Computed values

Formula	Symmetry	Functional	Remark	E_form [eV atom⁻¹]
CaLa3Ni2Si2	P1	HSE06	doubtful: it includes the strain energy of another functional's geometry	-0.54